Simulation summary

formula & space group & theory & maximum principal long-wavelength index of refraction & single-oscillator energy E$_{0}$ [eV] \\
\hline
wolframite-type magnesium tungstate & P2/c & r²SCAN with the gap of HSE06, with independent particles & 2.13 & 8.6 \\